DFT (LDA) gives ordered SrAg3Al1.5Ga0.5 (space group P-6m2) (remark: doubtful: it includes the strain energy of another functional's geometry) an energy of mixing ΔE_mix (reference states: SrAg3Ga2 and SrAg3Al2, both in space group P6/mmm) of 0.141 meV atom⁻¹.